Calculated properties

GGA-PBE run on orthorhombic Ti2Nb3CN4 (Immm, orthorhombic), (010)-oriented surface, 6.5 Å thick layer (remark: doubtful: it includes the strain energy of another functional's geometry) finished: surface energy σ = 1.34 J/m²